First-principles data

Task: estimate the PBEsol result for CrHfN in P4/nmm.
Answer: a 3.097 Å, unit-cell parameter c 7.265 Å, density ρ 11.65 g/cm3, average nearest-neighbor distance 2.088 Å and smallest interatomic separation 2.034 Å

Task: estimate the r²SCAN result for Sn3GaAg12 in P4/mmm.
Answer: a 4.186 Å and unit-cell parameter c 16.75 Å

Task: estimate the r²SCAN result for Mo3W5Ta in P-1.
Answer: a 5.265 Å, b lattice parameter 7.107 Å and unit-cell parameter c 8.240 Å

Task: estimate the rVV10 result for a Te-for-Se substitution in 1T-VSe2 (1/18 substitution).
Answer: a 3.438 Å, unit-cell parameter c 6.141 Å, mean dopant-site bond length (CN = 3) 2.788 Å and relative change in mean atomic volume 0.648 %